- C2Hf2NTa (space group P-3m1): LAK density of states N(E) averaged over approximately E_F ± 0.2 eV 0.226 states/eV per atom
- phosphorus (P) (space group Cmce), +1% (010) biaxial strain, out-of-plane dimension fixed: PBE+D3(BJ) density of states N(E) averaged over approximately E_F ± 0.2 eV 0.040 states/eV per atom, total energy per atom referenced to zero strain 1.655 meV per atom, direction-averaged in-plane stress σ_ip (positive for tension) 1.590 GPa
- N4Ta2VZr (space group Cmmm), external pressure of 3 GPa: r²SCAN density of states N(E) averaged over approximately E_F ± 0.2 eV 0.438 states/eV per atom
- Ge2NiPd2Ru (space group P-6m2), external pressure of 7.5 GPa: RPBE density of states N(E) averaged over approximately E_F ± 0.2 eV 0.524 states/eV per atom
- NbP2Ta (space group P3m1): GGA-PBEsol (remark: doubtful) density of states N(E) averaged over approximately E_F ± 0.2 eV 0.415 states/eV per atom
- HfWC2 (space group R-3m): SCAN density of states N(E) averaged over approximately E_F ± 0.2 eV 0.261 states/eV per atom, average electron speed at the Fermi level 6.446 10⁵ m/s
- AsGa4P4Sb (space group R3m), lattice parameters set to Ga4AlP4As values: LDA density of states N(E) averaged over approximately E_F ± 0.2 eV 0.307 states/eV per atom
- tungsten triselenide (WSe3) (space group P4/nmm): r2SCAN+rVV10 (remark: doubtful) density of states N(E) averaged over approximately E_F ± 0.2 eV 0.300 states/eV per atom
- AgSi3 (space group P63/mmc): GGA-PBE (remark: doubtful) density of states N(E) averaged over approximately E_F ± 0.2 eV 0.368 states/eV per atom
- Al2NiTi (space group Pmn21): LDA density of states N(E) averaged over approximately E_F ± 0.2 eV 0.725 states/eV per atom
- VHfSSe3 (space group P3m1): r2SCAN+rVV10 density of states N(E) averaged over approximately E_F ± 0.2 eV 0.294 states/eV per atom, spin polarisation of the electronic states near the Fermi level 77.63 %, max. atomic spin moment m_s 1.384 Bohr magnetons
- SnTi2 (space group P63/mmc): GGA-PBEsol (remark: doubtful) density of states N(E) averaged over approximately E_F ± 0.2 eV 0.609 states/eV per atom
- Ir2Pt2GeSi3 (space group Pm), +1% biaxial strain in the (001) plane: GGA-PBE density of states N(E) averaged over approximately E_F ± 0.2 eV 0.156 states/eV per atom, total energy per atom referenced to zero strain 2.876 meV per atom, direction-averaged in-plane stress σ_ip (positive for tension) 3.037 GPa
- Ti4Al2CN (space group P-3m1), -3.6% biaxial strain in the (10-10) plane: revPBE density of states N(E) averaged over approximately E_F ± 0.2 eV 0.428 states/eV per atom
- LaRu2Si2 (space group I4/mmm): GGA-PBE density of states N(E) averaged over approximately E_F ± 0.2 eV 0.448 states/eV per atom, Drude ħω_p (rms average over x, y and z) 4.125 eV, intraband plasma frequency ω_p (E ∥ ab) 3.296 eV, Drude plasma frequency for light polarized along c 5.414 eV, directionally averaged resistivity–mean free path product 16.17 10⁻¹⁶ Ω m², bulk resistivity × MFP, basal plane 24.57 10⁻¹⁶ Ω m²
- GaGe2ScTe5 (space group P3m1), +2% (0001) biaxial strain, out-of-plane dimension fixed: LDA density of states N(E) averaged over approximately E_F ± 0.2 eV 0.441 states/eV per atom
- Ge2Ru3 (space group P-6m2): r2SCAN+rVV10 (remark: doubtful: the average over energy may be far from the value at the Fermi level itself, and can even change the other way) density of states N(E) averaged over approximately E_F ± 0.2 eV 1.088 states/eV per atom
- RuCoPtNi (space group Pmmm): vdW-DF-cx density of states N(E) averaged over approximately E_F ± 0.2 eV 1.676 states/eV per atom, average electron speed at the Fermi level 2.634 10⁵ m/s, spin polarisation of the electronic states near the Fermi level -11.72 %, max. atomic spin moment m_s 1.275 Bohr magnetons
- tantalum diselenide (TaSe2) (space group P63/mmc), lattice parameters set to TaS2 values: GGA-PBEsol density of states N(E) averaged over approximately E_F ± 0.2 eV 0.635 states/eV per atom
- alpha-WB (space group I41/amd), -4.5% uniaxial strain along [001], other dimensions held: r²SCAN density of states N(E) averaged over approximately E_F ± 0.2 eV 0.272 states/eV per atom, total energy per atom referenced to zero strain 47.03 meV per atom, tension-positive uniaxial stress -34.20 GPa
- C15 CaIr2: GGA-PBE density of states N(E) averaged over approximately E_F ± 0.2 eV 0.961 states/eV per atom
- Ag2CuSn (space group Pmn21): GGA-PBE density of states N(E) averaged over approximately E_F ± 0.2 eV 0.273 states/eV per atom
- Cu2IrGa (space group Fm-3m): TPSS density of states N(E) averaged over approximately E_F ± 0.2 eV 0.443 states/eV per atom, average electron speed at the Fermi level 6.912 10⁵ m/s
- CN2Ta2V (space group P3m1), lattice parameters set to Ta2NbCN2 values: GGA-PBEsol density of states N(E) averaged over approximately E_F ± 0.2 eV 0.538 states/eV per atom, Drude ħω_p (rms average over x, y and z) 3.529 eV, intraband plasma frequency ω_p (E ∥ ab) 4.245 eV, Drude plasma frequency for light polarized along c 1.148 eV, directionally averaged resistivity–mean free path product 13.18 10⁻¹⁶ Ω m², bulk resistivity × MFP, basal plane 9.087 10⁻¹⁶ Ω m²